First-principles data

[r2SCANh] CsRb2Br3F6 in C2/m: formation energy referenced to the R3̄m phases of RbBrF₂ and CsBrF₂ = 0.515 meV/atom